Q: What does r²SCAN+rVV10 give for the band of the symmetric Ge-H stretch of GeH2 bonded to Ge (one mode per cell) at the reacting site after the step Ge2H6(g) → Ge2H5* + H* (at neighbouring atoms of two dimers in one row (bare Si and bare Si)) on clean Si(001)-2×1 (2.4 nm² cell) (remark: the product may have lower forms)?
A: The mean bond distance of the stretching bonds is 1.526 angstrom and the interatomic force constant along the bond axis, from the Cartesian Hessian is 16.4 eV/Å².

Q: What does DFT (PBEsol) give for the band of the C-H stretch of CH3 bonded to N (mixed with the symmetric C-H stretch of CH3 bonded to N; the 3rd highest in wavenumber of 3 such; 2 modes per cell) at the reacting site after the step N-H* + Hf(NMe2)4 → N-Hf(NMe2)3* + HNMe2 on β-Si3N4(0001) with NH2 and NH coverages of 6.0 and 6.0 nm⁻² (supercell cross-section 1.5 nm²) (remark: the product may have lower forms)?
A: The mean bond distance of the stretching bonds is 1.117 angstrom.

Q: What does r²SCAN+rVV10 give for the band of the O-H stretch of OH bonded to Si (one mode per cell) at the reacting site before the step O-H* + O-MoCl4* → (O)2MoCl3* + HCl (earlier: MoCl5 binds at O-H and loses Cl as HCl) on amorphous SiO2 with 4.1 OH/nm² (supercell cross-section 1.5 nm²) (remark: one small patch, and a learned potential made the glass)?
A: The mean bond distance of the stretching bonds is 0.962 angstrom and the interatomic force constant along the bond axis, from the Cartesian Hessian is 50.0 eV/Å².

Task: estimate the DFT (PBEsol) result for the band of the antisymmetric C-H stretch of CH3 bonded to Si (mixed with the antisymmetric C-H stretch of CH3 bonded to N; 5 modes per cell) at the reacting site after the step O-H* + SiMe2(NMe2)2 → O-SiMe2(NMe2)* + HNMe2 on hydroxylated monoclinic HfO2(-111) slab carrying 2.3 bridging and 2.3 terminal OH groups per square nanometer (supercell cross-section 1.3 nm²) (remark: the product may have lower forms).
Answer: mean bond distance of the stretching bonds 1.105 angstrom